Calculated properties

Within r2SCAN+rVV10, the 180° DW on (010) in o-HfO$_{2}$ (Pca21) (wall preserving the tetragonal pattern and polar-layer alignment, Δa/a = 0% and Δb/b = -1.5% at right angles to the polar axis) is found to have a ⟨d(Hf)⟩ in the domain interior of 2.137 Å, a ⟨d(Hf)⟩ at the DW of 2.154 Å and an average bond distance around Hf in the transition state of domain-wall migration of 2.220 Å.

Within r2SCAN+rVV10, α-PbO2-type TiO2 with 3 Hf for Ti in 8 formula units (one quasi-random cell, stress-free, space group P1) (remark: not checked against measurements; the α-PbO2-type cell's phonons weren't tested) is found to have an average Hf–ligand bond length of 2.060 Å, a Hf effective coordination number of 5.8, an average Ti–ligand bond length of 1.943 Å and a Ti effective coordination number of 5.3.